Computed values

Within r²SCAN, Ag2Sc2SSe3 (C2) (remark: doubtful) is found to have a mh* (harmonic average over directions) of 1.392 m_e.
orthorhombic Na2PtS2 (Immm) was studied in r²SCAN+SOC, where its mh* (harmonic average over directions) equals 1.177 m_e.
tetragonal K4OCl2 (I4/mmm) was studied in N12 (remark: doubtful), where its mh* (harmonic average over directions) equals 1.633 m_e.
Within mBEEF, CsLiSe (P42/mmc) is found to have a mh* (harmonic average over directions) of 1.931 m_e.